DFT results

We ran HSE06-D3(BJ)//r2SCAN+rVV10 on the etch step (*O)3Hf(OH) + HCl(g) → (*O)3HfCl + H2O(g) (HCl replacing OH; Hf in place of the reacting Si atom) on hydroxylated α-cristobalite SiO₂(101) (4.9 OH/nm², single silanols) (1.63 nm² slab model) (remark: not checked against measurements) and found that its reaction energy from separated reactants to separated products is -0.46 eV, its reaction energy from separated reactants to adsorbed products is -1.06 eV and its desorption energy of the gas-phase product is 0.60 eV. When a Ga atom (neighbours O at 1.81, 1.82, 1.88 and 1.90 Å; nearest metal Zn at 3.01 Å; 2.41 Å from the defect) at interstitial H (charge +1; as a hydroxyl; nearest metals Ga at 2.4 Å, Zn at 2.7 Å, Zn at 2.9 Å, Zn at 2.9 Å and Ga at 3.1 Å) in low-density non-crystalline InGaZnO₄ (mass density 5.24 g/cm³) is calculated with LAK ΔSCF on r2SCAN geometries (remark: not checked against measurements; a learned potential made the glass; without the cell's charged background, about 0.2 eV higher per unit of positive charge), the gallium 2p core-level binding energy minus its mean value in the film without defects is 0.18 eV. We ran DFT-PBEsol on a single W adatom on Ti(1 ML, pseudomorphic)/Ta(110) (remark: the same calculation in r2SCAN+rVV10 missed its lab check on metal adatoms; the added element's arrangement is assumed) and found that its adsorption energy relative to the free atom (negative = bound) is -6.691 eV. When cleavage through a sheet of Sc on Al sites in the (10-10) plane of aluminum nitride [P6₃mc, No. 186] (wurtzite-type, 1 Sc per 4 planar primitive cells (1.62 at./nm²), electrically neutral cell, fracture through the 1.79 Å gap between atomic planes, Al and N in the outermost layer of each face) is calculated with HSE06 on r2SCAN geometries (remark: not checked against measurements; may depend on the slab's thickness), the relaxed ΔW_sep per Sc atom (bulk-to-surface E_seg, negative if embrittling) is -0.98 eV, the relative change in relaxed work of separation with respect to the pure crystal is -5.4 % and the energy per unit cross-sectional area to cleave into two relaxed surfaces is 4.42 J m-2. When hafnium-site tantalum in m-hafnium oxide (q = +1, without phonon-carrier scattering, orientational average) is calculated with PBEsol (partly with r2SCAN force constants) + T-matrix and Boltzmann transport (remark: the same calculation in r2SCAN missed its lab check on dopants that give free carriers; the defect's scattering is probably a little low; the change in the bonds probably reaches beyond the atoms calculated; the host's anharmonic force constants fit less well than usual), the lattice contribution to the thermal conductivity at 300 K with 1 × 10¹⁷ defects per cm³ is 13.1 W/(m K), the phonon heat conductivity for 1 × 10¹⁸ defects per cubic centimetre at 300 K is 13.1 W/(m K), the lattice thermal conductivity at 300 K for a defect concentration of 1 × 10¹⁹ cm⁻³ is 13.1 W/(m K), the lattice thermal conductivity at 300 K for a defect concentration of 1 × 10²⁰ cm⁻³ is 12.9 W/(m K) and the κ_L at 300 K with 1 × 10²¹ defects/cm³ is 11.2 W/(m K). We ran optB88-vdW//rev-vdW-DF2 on the reaction RuCp2* → Ru(cyclo[CCHCHCHCH])(Cp)* + H* on Ru(0001) precovered with 1.9 (Cp) per nm² (1.59 nm² cell) (remark: the same calculation in rev-vdW-DF2 missed its lab check on clean surfaces' barriers; it binds differently on the clean surface) and found that its ΔE_a,app (covered − clean), with gas-phase reference states is 0.14 eV. We ran DFT-r2SCAN on one impact of a neutral 50 eV Ar atom on F-passivated 2×1 Si(100) surface with each dimer atom capped by a single F (incident along the normal, on a line that passes 1.31 Å from Si 2.5 Å below the top and 0.63 Å from Si 3.9 Å below the top, slab at 0 K) (remark: not checked against measurements; one trajectory, not a mean) and found that its lasting energy change (of the relaxed slab holding the Ar and whatever left it, at rest, over the untouched slab and the free projectile) is 5.96 eV. When the bond scission of adsorbed SiSiSi that gives Si₂* and Si* on rhodium (211) is calculated with harmonic transition-state theory on r2SCAN+rVV10//rev-vdW-DF2 (remark: the same calculation in rev-vdW-DF2 missed its lab check on barriers; an adsorbate's atoms are at most weakly bonded to each other; the barrier may be too low, as DFT didn't follow the whole path; the slab's lower magnetic state isn't used), the base-10 logarithm of the forward reaction rate constant in s⁻¹ at 200 °C is 6.1, the base-10 logarithm of the forward reaction rate constant in s⁻¹ at 300 °C is 7.3, the base-10 logarithm of the forward reaction rate constant in s⁻¹ at 400 °C is 8.1 and the 300 °C reverse rate constant per site at unit coverages, log10(k/s⁻¹) is 4.8.